Simulation summary

| Formula | Space group | Theory | Result |
|---|---|---|---|
| HfCrAl | Amm2 | r²SCAN | Hf-site μ_spin magnitude (incl. SOC) 0.24 Bohr magnetons; spin contribution to the total magnetic moment with SOC 1.16 μB per formula unit |
| Ti4MnAl3 | P4/mmm | r²SCAN | avg. Im ε_inter for λ from 800 to 2500 nm 37 |
| Mn5Sn(PO4)6 | P1 | r2SCAN+U | 300 K effective density of valence-band states NV 7.1e+19 cm^-3; valence-band separation Ev1 − Ev2 within the VBM spin channel 0.30 eV; absolute VBM↑–VBM↓ separation 0.55 eV |
| BaSnP | P4/nmm | r2SCAN+rVV10 | small-sphere absorption in water over the 400–700 nm range 21 μm²/μm³; small-sphere absorption in water over the 700–1350 nm range 13 μm²/μm³ |